{"formula": "Al4Sb3As", "sg": "P-43m", "case": "interstitial P, an ordered alloy", "xc": "DD-RSH-CAM", "remark": "a lower state may be missing; the guest may have taken a host atom's site; a charge may not be stable; a further charge may be stable; this method missed its lab check", "most positive stable charge [e]": 3}
{"formula": "HfZrO4", "sg": "Pc", "case": "W-for-Hf substitution, polar orthorhombic phase, Hf and Zr in alternate (001) planes, charge -2, spin 1, about C1 symmetry, nucleus: W with 6 O at 2.07 to 2.28 Å and 1 Zr at 2.87 Å, part of the defect and with the most spin", "xc": "r2SCAN on HSE06 geometries", "remark": "transition-metal guests' couplings missed their lab check; this charge is never the stable one; the orbital term is left out, and may be large; the isotropic part lacks core polarization; in a test radical the isotropic part was over 25% off the all-electron value", "anisotropic ¹⁸³W hyperfine coupling constant b (A∥ = a + 2b) [MHz]": 5.55}
{"formula": "interstitial H near the Si2N2O/Si(001) interface", "case": "0.5 Å into the Si from interface 1, bonded to 1 Si at charge +1, bonded to 1 Si at charge -1", "xc": "TASK", "remark": "one site in one model; includes a wider rearrangement of the stack; not converged with the cell's size; the same calculation in HSE06 missed its lab check", "thermodynamic transition level ε(+1/-1) relative to the Si valence band maximum [eV]": 0.44}
{"formula": "TiC", "sg": "Fm-3m", "case": "interstitial S, another low site, S takes a site of C and pushes that atom out, S next to 6 Ti and 3 C, host C displaced off the lattice sites, 0.03 Å from the nearest ideal C site", "xc": "r2SCAN", "Bader charge on S [e]": -1.23, "V_Bader(S) [Å3]": 16.1}
{"formula": "rutile GeO2", "case": "Fe-for-Ge substitution, charge -1, spin 5/2, about D2h symmetry, nucleus: O with 2 Ge at 1.84 to 1.85 Å and 1 Fe at 1.96 Å, 1.96 Å from the atom with the most spin, mean of 4 alike", "xc": "r2SCAN on HSE06 geometries", "Voronoi atomic spin population ρ [electrons]": 0.123}
{"formula": "diamond (C)", "case": "N-Al pair (N_C–Al_C), charge -1, Cs symmetry, atom: the defect's N, with 2 C and 1 Al as neighbours", "xc": "RPBE at r2SCAN's lattice", "highest single-atom vibrational wavenumber with all other atoms frozen [cm⁻¹]": 1032}
{"formula": "isolated B adatom on Fe(100)", "xc": "RPBE", "shortest interatomic distance to Fe at the equilibrium adsorption site (lowest in energy) [angstrom]": 2.03, "height above the topmost atom of the clean surface at the most stable adsorption site [angstrom]": 0.61, "atoms-in-molecules (AIM) charge at the lowest-energy site [e]": -0.67, "magnitude of the adatom's Hirshfeld magnetic moment (spin only) at the lowest-energy site [μ_B]": 0.22}
{"formula": "hexagonal La2O3", "case": "O self-interstitial, charge 0, at a 6-fold site of O, Ci but nearly C2h symmetry, local vibrational mode: the only one, mainly a stretch of O-O", "xc": "r2SCAN", "remark": "its lab check passed, but had no case like this", "ω_harm [cm⁻¹]": 939, "¹⁸O-labelled mode wavenumber in the harmonic approximation (label replacing the ¹⁶O of the defect) [cm⁻¹]": 913, "ω_harm (¹⁶O → ¹⁸O at an O 1.45 Å from the defect O) [cm⁻¹]": 913}
{"formula": "CuAu-ordered GaAlAs2", "sg": "P-4m2", "case": "Pd on Al's site, an ordered alloy", "xc": "r2SCAN", "remark": "the spin is unsure", "number of unpaired electrons (q = -2)": 1, "on-site magnetic moment of Pd in the -2 charge state, integrated over the PAW sphere [μ_B]": 0.35}
{"formula": "Si0.5Ge0.5(100)-(2×1), with one H on each dimer atom", "case": "etch step (*Ge)(*Si)(*SiH)GeH + H2O2(g) → (*Ge)(*Si)GeH(OH) + *SiH(OH) (H2O2 breaking the Ge-Si dimer bond), at the Ge that starts bonded to H at 1.54, Si at 2.40, Si at 2.46 and Ge at 2.44 Å, whose 2.46 Å bond breaks, 1.22 nm² cell", "xc": "r2SCAN+rVV10", "remark": "not checked against measurements; one random arrangement of the alloy", "ΔE_rxn from isolated reactants to product [eV]": -4.68}
{"formula": "3C polytype of SiC (F-43m) with zinc substituting for 6.25% of the carbon at a dopant density of 3.0×10²¹ cm⁻³", "case": "periodic array of neutral dopants, at the undoped r2SCAN lattice, no spin-orbit coupling", "xc": "r2SCAN", "remark": "not checked against measurements; the valence band edge is ill-defined", "computed second-lowest majority-spin in-gap impurity band, mean energy above the VBM [eV]": 1.24, "computed bottom of the second-lowest majority-spin impurity band in the gap above the valence band edge [eV]": 0.88, "computed top of the second-lowest majority-spin impurity band in the band gap, measured from the valence-band maximum [eV]": 1.62, "filling fraction of the second-lowest in-gap impurity band in the majority-spin channel [%]": 100, "fraction of the second-lowest majority-spin impurity band in the gap localized on Zn [%]": 28, "neighbor-atom character around Zn of the second-lowest in-gap impurity band in the majority-spin channel [%]": 27}
{"formula": "bare non-crystalline InGaZnO4", "case": "C atom (in C2H6N; bonded to 3 H and N; C-N 1.45 Å; one of 2 alike) of the adsorbed product of the step Hf(NMe2)3* → Hf(NMe2)2* + NMe2* (earlier: Hf(NMe2)4 dissociates at its bond to NMe2), coverage 0.86 per nm²", "xc": "r2SCAN+rVV10", "remark": "one small patch, and a learned potential made the glass; the product may have lower forms", "C-H bond length (min) [angstrom]": 1.09, "d_max(C–H) [angstrom]": 1.10, "z coordinate relative to the highest non-hydrogen atom of the slab without adsorbate [angstrom]": 1.6}